In7Te (Fm-3m), +0.8% uniaxial strain along [111] by r2SCAN (remark: doubtful: the k-mesh, or the interpolation on it, may be too coarse) => unit-cell edge length a 9.630 Å, crystallographic density D_x 6.926 g/cm³, mean distance to the closest neighbouring atom 3.394 Å, shortest Te nearest-neighbour distance 3.394 Å, maximum first-shell Te–neighbour separation r_max 3.416 Å, average transverse strain -0.195 %